We ran hybrid DFT (HSE06) on the Nb-Mg pair (NbZr–MgZr) in monoclinic ZrO₂ [P2₁/c, #14] (charge -2, spin 1/2, about C1 symmetry, nucleus: Zr with 7 O at 2.06 to 2.28 Å, 3.44 Å from the atom with the most spin) (remark: not checked against measurements) and found that its quadrupole coupling eQVzz/h of ⁹¹Zr is -23.4 MHz and its field-gradient asymmetry η is 0.13.